Q: What does r²SCAN on r²SCAN+rVV10 geometries give for a Zn atom (in C2H5Zn; bonded to C, and to 2 O of the surface) of the adsorbed product of the step O-H* + ZnEt2 → O-ZnEt* + C2H6 on InGaZnO4 (amorphous, 6.9 surface OH per nm²) (θ = 0.86 nm⁻²) (remark: one small patch, and a learned potential made the glass; the surface is metastable, as it has a lower form; the product may have lower forms)?
A: The Bader effective charge of zinc in the ground state is 0.99 e, the final-state partial charge on Zn from Bader analysis, including the charge of the core hole is 1.54 e and the adsorbate's uptake of Bader electrons in response to core ionisation (overstates the charge transfer) is 0.23.

Task: estimate the r²SCAN on r²SCAN+rVV10 geometries result for a surface Zn atom (bonded to 5 O; 1.2 Å below the adsorbate-free surface's top heavy atom; one of 2 alike) beside reacted H2S (split into SH (on Zn) and H (on O)) on hydroxylated wurtzite ZnO(0001), with 5.6 bridging OH per nm² (coverage 0.92 per nm²) (remark: the slab has an unscreened polarization field; other products may be lower).
Answer: Bader effective charge of zinc in the ground state 1.33 e, final-state partial charge on Zn from Bader analysis, including the charge of the core hole 1.91 e and CLS_max − CLS_min for Zn 2p3/2 over like atoms (initial state) 0.10 eV